Calculated properties

1. HF adsorbed at 1.0 nm⁻² on hydroxylated bixbyite Y2O3(111) bearing 3.1 bridge-bonded OH per nm², A = 1.94 nm² per surface cell: RPBE//r²SCAN+rVV10 change in vacuum level on surface modification, aligned to the potential in the slab interior -0.06 eV
2. HfO2(-111) (monoclinic, hydroxylated, 2.3 terminal OH nm⁻² + 2.3 bridging OH nm⁻²), surface Hf atom (bonded to 5 O, and to O of the adsorbate; 1.5 Å below the adsorbate-free surface's top heavy atom) beside intact adsorbed butanal, coverage = 0.76/nm2: r²SCAN on r²SCAN+rVV10 geometries (remark: a bond of the surface opens) atoms-in-molecules (AIM) charge on Hf in the ground state 2.67 e, Bader charge on core-ionised Hf, counting the hole's positive charge 2.83 e
3. β-Si3N4(0001) with 6.0 OH/nm² and 6.0 NH/nm², tetrakis(tert-butoxo)hafnium adsorbed, slab cell with a surface area of 1.50 nm²: rev-vdW-DF2//r²SCAN+rVV10 (remark: not checked against measurements; the slab has a lower form) non-dissociative adsorption energy (negative if bound) -0.84 eV
4. 4H-carborundum, Ir at an interstitial site, spin magnetic moments of 1 and 0 μB in charge states +2 and +1, respectively, metastable in charge state +1: HISS (remark: one charge is never the lowest (negative U); a lower electronic state was found; such values missed their lab check) vertical luminescence energy for conduction-band electron capture, initial defect charge +2 0.98 eV, vertical photoionization energy for electron emission from charge state +1 2.55 eV, vertical emission energy for recombination of a valence band hole with the defect in charge state +1 1.13 eV, vertical photoionisation energy for hole release from charge state +2 2.70 eV
5. 5-layer stack of WS2 in AbA BcB CaC AbA BaB stacking, stacking written from the bottom layer up, anion sites capitalized: DFT (LDA) (remark: not checked against measurements; the LDA lacks long-range dispersion) interlayer binding energy Eb per interface 12.25 meV Å⁻²
6. hydroxylated wurtzite ZnO(0001) with 5.6 bridging OH per nm², in which 1.8 OH per nm² have been swapped for Br, A = 1.08 nm² per surface cell: r²SCAN+rVV10 (remark: a rebuilt layer, which a real surface needn't reach; from a provisional projection; the polar slab has an unscreened field) mean ICOHP for Br-Zn pairs where the added Br binds to 2 Zn -1.20 eV, average covalent bond order ICOBI between Br and Zn for newly added Br bonded to 2 Zn 0.21
7. gas-phase reaction Al(CH3CH(CH3)O)(CH3)2 + cyclo[OSiH2OSiH2] → Al(OSiH2OSiH2OCH(CH3)2)(CH3)2, second reactant: a molecular model of a siloxane ring of two Si; surface modeled: silica: ωB97M-V//ωB97X-D3(BJ) (remark: not checked against measurements; the new group bends back onto the metal, which a surface may not allow; the bond is only partly broken in the product) ΔH_rxn at 298 K -221.0 kJ/mol, Gibbs free energy of the products relative to the reactants at 100 °C and 1 bar -150.1 kJ/mol, Gibbs free energy of the products relative to the reactants at 200 °C and 1 bar -131.2 kJ/mol, Gibbs free energy of the products relative to the reactants at 300 °C and 1 bar -112.6 kJ/mol, Gibbs free energy of the products relative to the reactants at 400 °C and 1 bar -94.2 kJ/mol
8. wurtzite gallium mononitride in P63mc, vacancy-Ge pair (V_Ga–Ge_Ga), charge 0, spin 1, about C1 symmetry, nucleus: Ga with 4 N at 1.92 to 1.95 Å, 1.92 Å from the atom with the most spin, the higher in isotropic coupling's size of 2 such: r²SCAN on HSE06 geometries (remark: the isotropic part lacks core polarization; in a test radical the isotropic part was over 25% off the all-electron value) A_iso(⁶⁹Ga) -52.8 MHz, axial hyperfine coupling constant b of ⁶⁹Ga (with A∥ = a + 2b) 0.49 MHz
9. tetragonal titanium trialuminide (Al3Ti) in I4/mmm, Al vacancy, Al site, Wyckoff position 4d, Al3Ti-type (D0_22): r²SCAN + defect scattering theory (remark: not checked against measurements) average residual resistivity per at.% over crystal directions, dilute limit 18.4 μΩ cm per at.%, dilute-limit defect resistivity per at.% for current along a 13.8 μΩ cm per at.%, specific residual resistivity along the c axis (dilute limit) 27.5 μΩ cm per at.%
10. gaseous Ti(OMe)2, name: dimethoxotitanium: PBE0-D3(BJ)//ωB97X-D3(BJ) (remark: the singlet is spin-contaminated, so the true gap is probably about twice this) ΔE_elec(singlet − triplet) 0.47 eV
11. a-SiO2 (4.1 OH/nm²), tetrakis(dimethylamido)hafnium adsorbed on a full inhibitor layer of trimethoxy(propyl)silane (bound by Si(nPr)(OMe)3 + H* → SiC5H13O2* + CH4O; 2.8 per nm²), less one molecule per cell,, slab cell with a surface area of 1.45 nm²: transition-state theory on ωB97M-V//r²SCAN+rVV10 (remark: not checked against measurements; one patch of a glass that a learned potential made; the slab has a lower form; with estimated vibrations) Arrhenius Ea for molecular desorption at 250 °C 0.86 eV, log10[k_des,mol (s⁻¹)] at 150 °C 8.8, log10[k_des,mol (s⁻¹)] at 250 °C 10.8, log10[k_des,mol (s⁻¹)] at 350 °C 12.1
12. the reaction Rh(cod)(Cp)* → Rh(cyclo[CCHCHCHCH])(cod)* + H* on Rh(111) precovered with 5.7 NH per nm², 1.57 nm² cell, cod: 1,5-cyclooctadiene: optB88-vdW//rev-vdW-DF2 (remark: the same calculation in rev-vdW-DF2 missed its lab check on clean surfaces' barriers; any barrier to entering the layer is left out) saddle-point energy with respect to the gaseous reactant -0.28 eV
13. near-interfacial V_O in an amorphous HfO2/InGaZn4O7 bilayer, both layers amorphous, at a depth of 0.8 Å in amorphous HfO2 from interface 2, 3-fold coordinated by Hf: hybrid DFT (HSE06) (remark: one site in one model; the defect moves or rebonds away from this site) total spin magnetization in charge state +2 0.00 μB, R_min(Hf-Hf) across the vacancy (charge +2) 3.28 angstrom
14. 6-cation-layer rutile (P42/mnm) TiO2(100) slab in vacuum, 2×2 supercell, 3 HCl adsorbed on each surface per 54 Å² cell: r²SCAN+rVV10 (remark: not checked against measurements; sensitive to the arrangement of H; the k-mesh can miss a band edge) ionization potential (IP) at the face with the higher vacuum level 8.02 eV, ionisation energy on the lower-vacuum-level side 7.96 eV, higher-vacuum-level-side electron affinity 5.93 eV, lower-vacuum-level-side electron affinity 5.87 eV, calculated band gap (counting any surface states) 2.09 eV
15. cubic nickel disilicide (NiSi2) in Fm-3m, 0.2 at.% Si-rich: RPBE + transition-state theory with r²SCAN vibrations (remark: the same calculation in r2SCAN missed its lab check on diffusion in compounds; which defect holds an off-stoichiometry is unsure; leaves out a mechanism that could be faster) -d ln D/d(1/kBT) at 300 °C, D being the net-transport (not tracer) diffusivity of Si 2.24 eV, log₁₀ of the Si diffusivity for net mass transport (not the tracer diffusivity) in cm²/s at 100 °C -30.3, log₁₀ of the Si diffusivity for net mass transport (not the tracer diffusivity) in cm²/s at 300 °C -19.8, log₁₀ of the Si diffusivity for net mass transport (not the tracer diffusivity) in cm²/s at 400 °C -16.9
16. a 5-atom Ir cluster on Cu(111), lowest form found, unreacted with the surface: r²SCAN+rVV10 (remark: this method missed its lab check; a larger cell may hold a lower, longer shape; the program warned about an electronic state) energy gain per atom on clustering of isolated adatoms (positive if clustering is favourable) 1.59 eV, single-atom removal energy, referenced to an isolated adatom on the surface 1.88 eV, ΔE per atom relative to bulk metal 1.79 eV, average binding energy per atom of the supported cluster, free-atom reference (positive = bound) 5.78 eV, E_frag (3 + 2 atoms, fragments adsorbed) 2.77 eV
17. the gas-phase reaction Si(tBu)F3 → SiF3 + tBu: a collision-limit estimate on ωB97M(2)//PBE0-D3(BJ) (remark: not checked against measurements) log10 k∞ (s⁻¹), upper bound, 200 °C -22.4, log10 k∞ (s⁻¹), upper bound, 300 °C -15.0, log10 k∞ (s⁻¹), upper bound, 400 °C -9.8
18. h-BN (monolayer, freestanding) with C_B and an adjacent H adatom: hybrid DFT (HSE06) (remark: such sites, shapes and spins missed their lab check) distance from H to the nearest B atom, charge state q = -1 1.24 angstrom, Bader charge of the H atom in charge state -1 -0.66 e
19. neutral Fe atom interacting with a neutral Ir atom in vacuum, most stable electronic state found, E = 0 for the dissociated atoms: scalar-relativistic LDA (remark: not checked against measurements) potential energy of interaction with the atoms 0.7 Å apart 712.8 eV, potential energy of interaction with the atoms 0.8 Å apart 398.1 eV, potential energy of interaction with the atoms 0.9 Å apart 228.9 eV
20. Sc-terminated ScSi(010) with one Si atom 5.4 Å below the surface replaced by Cl, axes c < a < b: r²SCAN+rVV10 on rescaled rev-vdW-DF2 geometries (remark: the same calculation in rev-vdW-DF2 missed its lab check on pure metals; run without spin, though it may be magnetic) formation energy of substitutional Cl on the Si site relative to HCl(g) − 1/2 H2(g) and Si(s) 1.00 eV
21. fragmentation of the cyclic adsorbate CH(SiCl)CHCHCHCH into Cp and SiCl adspecies on the silicon-terminated (112) facet of tetragonal MoSi2: r²SCAN+rVV10//rev-vdW-DF2 (remark: not checked against measurements; the surface itself rearranges) ΔrE for separately adsorbed species 0.35 eV
22. zinc-blende AlAs in F-43m, Li on Al's site, charge -2, no free-carrier scattering, 1e20 defects/cm³: r²SCAN + T-matrix and Boltzmann transport (remark: this method missed its lab check on dopants that give free carriers; the change in the bonds probably reaches beyond the atoms calculated) avg. phonon-defect scattering rate (ΔM only, f = 0.5 THz) 0.0011 ns⁻¹, avg. phonon-defect scattering rate (ΔM only, f = 1 THz) 0.019 ns⁻¹, avg. phonon-defect scattering rate (ΔM only, f = 1.5 THz) 0.11 ns⁻¹, avg. phonon-defect scattering rate (ΔM only, f = 2 THz) 0.43 ns⁻¹, avg. phonon-defect scattering rate (ΔM only, f = 3 THz) 4.3 ns⁻¹, avg. phonon-defect scattering rate (ΔM only, f = 4 THz) 6.9 ns⁻¹
23. amorphous In-Ga-Zn oxide (In:Ga:Zn = 3:1:1), O atom (neighbours In at 2.01 Å (which has 5 O), In at 2.08 Å (6 O), In at 2.16 Å (5 O); 2.69 Å from the defect) at an O vacancy (charge +2; the missing O was bonded to 2 In and 2 Zn; nearest metals Zn at 2.2 Å, In at 2.4 Å, In at 2.5 Å, Zn at 2.7 Å and Ga at 3.4 Å), 1 eV broadening, energy scale calibrated to ZnO's measured peak: r²SCAN with a full core hole (remark: such values missed their lab check; a learned potential made the glass) oxygen K-edge XAS onset (0.25 Mb cross-section threshold) 531.25 eV, normalized first moment of the O K-edge XAS spectrum over 528–548 eV 538.39 eV, oxygen K-edge absorption peak energy (1st of 4 peaks) 532.8 eV, O K-edge absorption peak energy (2nd of 4 peaks) 537.3 eV, energy of the 3rd of 4 peaks in the O K-edge XAS spectrum 540.4 eV, X-ray absorption peak energy Ep (O K edge, 4th of 4 peaks) 546.0 eV
24. hcp elemental ruthenium, diffusion of Ru-site Zr via Ru vacancies, path: the lowest for long-range travel: RPBE (remark: a rival form or path lies close; the same calculation in PBEsol missed its lab check) minimum eigenvalue of ΔPij = Pij(saddle) − ⟨Pij(ground state)⟩, averaged over orientations, P being the elastic dipole tensor (positive for expansion) 0.2 eV, ΔP2 (ΔP1 ≤ ΔP2 ≤ ΔP3), principal values of the saddle-point elastic dipole minus the orientation-averaged ground-state dipole, positive = expansive 6.4 eV, largest principal value of the saddle-point elastic dipole tensor relative to the orientationally averaged ground-state dipole tensor (positive for lattice expansion) 10.8 eV